Calculated properties

rev-vdW-DF2 on r²SCAN+rVV10 geometries predicts that the reaction Sn-O + NH3 → Sn-NH2 + H-O of one molecule with one Sn-O bond in glassy SnO2 (at one 2.04 Å bond picked for a low product, with the attacked Sn bonded to 6 O, and the leaving O to 2 Sn at an angle of 141° to the bond) (remark: barely checked against measurements; a learned potential made the glass; other bonds change too; probably about 0.2 eV too low, to judge by coupled cluster on molecules; the search is unsure in glasses with a metal) has a transition-state energy (relative to the free gas and the empty glass) of 0.64 eV and an activation barrier (from the molecule's lowest state beside the bond) of 0.10 eV.